Computed values

At the r²SCAN+rVV10 level, Ta4W3Sn (Im-3m, #229) shows a density of 16.81 g/cm³, an energy relative to competing phases of 80 meV/atom, an E_coh per atom of 7.79 eV/atom and a DOS at E_F of 0.27 per eV per atom.
At the r²SCAN level, DyLuO2S (P3m1, #156) shows a density of 8.41 g/cm³ and an energy relative to competing phases of 4 meV/atom.
According to r²SCAN, BaAl4GeTe8 (C2, #5) has a density of 4.54 g/cm³, an energy relative to competing phases of 54 meV/atom and an E_coh per atom of 3.44 eV/atom.
According to r²SCAN+rVV10, KSe2 (Cmc2_1, #36) has a density of 3.57 g/cm³, an energy relative to competing phases of 47 meV/atom and an E_coh per atom of 2.87 eV/atom.
At the r²SCAN+rVV10 level, Ra2AuP (Fm-3m, #225) shows a density of 8.73 g/cm³, an energy relative to competing phases of 19 meV/atom and an E_coh per atom of 3.61 eV/atom.
According to PBEsol, MgIn8Pb2 (I4/mmm, #139) has a density of 7.90 g/cm³, an energy relative to competing phases of 11 meV/atom and a DOS at E_F of 0.48 per eV per atom.
According to r²SCAN+rVV10, YAsO3 (Pna2_1, #33) has a density of 5.17 g/cm³ and an E_coh per atom of 5.76 eV/atom.
At the r²SCAN level, TiW2C3 (P63/mmc) shows a density of 12.26 g/cm³, an energy relative to competing phases of -9 meV/atom, an E_coh per atom of 7.72 eV/atom and a DOS at E_F of 0.13 per eV per atom.
According to r²SCAN, Ti2Ag5B2 (P-3m1) has a density of 8.30 g/cm³, an energy relative to competing phases of 53 meV/atom, an E_coh per atom of 4.36 eV/atom and a DOS at E_F of 0.36 per eV per atom.
According to r²SCAN, Cs4HgGa12Sb6P4 (I-43m, #217) has a density of 5.82 g/cm³, an energy relative to competing phases of 39 meV/atom and an E_coh per atom of 2.82 eV/atom.
According to r²SCAN, Rb2MoO4 (C2/m, #12) has a density of 3.88 g/cm³, an energy relative to competing phases of -152 meV/atom and an E_coh per atom of 4.92 eV/atom. Experimentally, Rb2MoO4 (C2/m) has a density of 3.877 g/cm³ (I, monoclinic, X-ray powder diffraction).
At the r²SCAN level, zinc-blende MgSe (F-43m) shows a density of 3.27 g/cm³, an energy relative to competing phases of 5 meV/atom and an E_coh per atom of 3.59 eV/atom. In the lab, MgSe (phase not stated) shows a cohesive energy of 662 kJ/mol (heats of formation). In the lab, MgSe (rock salt, Fm-3m) shows a density of 4.2 g/cm³.
According to r²SCAN, MgAgSb (F-43m, #216) has a density of 5.71 g/cm³, an energy relative to competing phases of 35 meV/atom and an E_coh per atom of 2.63 eV/atom.
At the r²SCAN level, Na3As (P6_3/mmc, #194) shows a density of 2.42 g/cm³, an energy relative to competing phases of -243 meV/atom and an E_coh per atom of 2.08 eV/atom. When Na3As (P63/mmc) is measured, the density is 2.37 g/cm³ (Na3As type, X-ray density).
According to r²SCAN+U, Ba2CuWO6 (C2/m, #12) has a density of 7.35 g/cm³ and an energy relative to competing phases of 30 meV/atom.
At the r²SCAN level, TiVAl4B12 (P6/mmm, #191) shows a density of 3.73 g/cm³, an energy relative to competing phases of 21 meV/atom, an E_coh per atom of 5.77 eV/atom and a DOS at E_F of 0.17 per eV per atom.
According to r²SCAN+rVV10, LiZr2Ir2CuSn2 (R3m, #160) has a density of 10.85 g/cm³ and an E_coh per atom of 5.68 eV/atom.
At the r²SCAN+rVV10 level, wurtzite InP shows a density of 4.75 g/cm³, an energy relative to competing phases of -247 meV/atom and an E_coh per atom of 3.44 eV/atom. Experiment gives InP (F-43m) a cohesive energy of 3.48 eV per atom. Experiment gives InP (zincblende, F-43m) a density of 4.8 g/cm³.
According to r²SCAN, ZnGaGeN3 (P21) has a density of 6.10 g/cm³, an energy relative to competing phases of 14 meV/atom and an E_coh per atom of 4.19 eV/atom.
At the r²SCAN level, Pt2SeS (P-4m2) shows a density of 10.34 g/cm³, an energy relative to competing phases of 23 meV/atom and an E_coh per atom of 4.66 eV/atom.
According to r²SCAN, Cu3TiTa3O11 (C2, #5) has a density of 7.67 g/cm³, an energy relative to competing phases of 61 meV/atom and an E_coh per atom of 6.40 eV/atom.
According to r²SCAN+rVV10, orthorhombic BiSbSe3 has a density of 6.73 g/cm³, an energy relative to competing phases of 5 meV/atom and an E_coh per atom of 3.05 eV/atom.
At the r²SCAN level, TaNb2Sn (Cmcm, #63) shows a density of 10.78 g/cm³, an energy relative to competing phases of 37 meV/atom, an E_coh per atom of 6.17 eV/atom and a DOS at E_F of 0.64 per eV per atom.
According to r²SCAN, Rb3Sc(BO3)2 (Fd-3m, #227) has a density of 3.04 g/cm³, an energy relative to competing phases of 45 meV/atom and an E_coh per atom of 5.55 eV/atom.
At the r²SCAN+U level, TlFeF4 (P2_1/m, #11) shows a density of 5.79 g/cm³ and an energy relative to competing phases of 6 meV/atom.
According to LDA, LiMg2SbP (Cmcm, #63) has a density of 3.20 g/cm³, an energy relative to competing phases of 82 meV/atom and a DOS at E_F of 0.08 per eV per atom.
According to r²SCAN, Sr4La4Al7ReO24 (P-43m, #215) has a density of 6.25 g/cm³, an energy relative to competing phases of 38 meV/atom and an E_coh per atom of 6.37 eV/atom.
At the r²SCAN level, AlSCl (P213) shows a density of 2.05 g/cm³, an energy relative to competing phases of 24 meV/atom and an E_coh per atom of 4.08 eV/atom. Experimentally, AlSCl (orthorhombic) has a density of 1.87 g/cm³.
At the r²SCAN+rVV10 level, K11In(PO4)4 (P1) shows a density of 2.95 g/cm³, an energy relative to competing phases of 20 meV/atom and an E_coh per atom of 4.63 eV/atom.
According to r²SCAN, TiNiB (Cmcm, #63) has a density of 6.25 g/cm³, an energy relative to competing phases of 68 meV/atom, an E_coh per atom of 5.89 eV/atom and a DOS at E_F of 0.56 per eV per atom.
According to r²SCAN+U, Cu2PdO3 (Cccm, #66) has a density of 6.88 g/cm³.
According to r²SCAN+rVV10, Tl4RaSe7 (Pc, #7) (spin-restricted) has a density of 7.02 g/cm³ and an E_coh per atom of 3.08 eV/atom.